DFT-r2SCAN predicts that hexagonal In6CaSrBaO12 (No. 174) has a formation enthalpy of -2.2 eV/atom.
DFT-r2SCAN predicts that cubic double perovskite MoYBa2O6 has a formation enthalpy of -3.1 eV/atom.
DFT-HSE06 gives La24InTi7O48 (P1) a formation enthalpy of -3.4 eV/atom.
DFT-HSE06 predicts that monoclinic GaInTe3 (No. 9) has a formation enthalpy of -0.4 eV/atom.
r²SCAN+rVV10 gives Na2MgAlF7 (Imma) a formation enthalpy of -3.6 eV/atom.
DFT-PBEsol predicts that orthorhombic CuSi (No. 71) has a formation enthalpy of 0.0 eV/atom.
DFT-r2SCAN predicts that orthorhombic CoThC2 (No. 38) has a formation enthalpy of -0.3 eV/atom.
r²SCAN+rVV10 gives anti-Ruddlesden-Popper Sr4Sb2O (I4/mmm) a formation enthalpy of -1.8 eV/atom.